First-principles data

Formula  Space group  Case  Functional  Remark  Local Arrhenius slope at 300 °C, as an activation energy, of the net-transport (not tracer) diffusivity of Co [eV]  log10 D_Co (cm²/s) at 100 °C, net transport, not tracer  log10 D_Co (cm²/s) at 300 °C, net transport, not tracer  log10 D_Co (cm²/s) at 400 °C, net transport, not tracer
cubic CoSi  #198  0.2 at.% excess Co  PBEsol + transition-state theory with r²SCAN vibrations  the same calculation in r2SCAN missed its lab check on diffusion in compounds; a lower path may exist  2.23  -35.6  -25.1  -22.2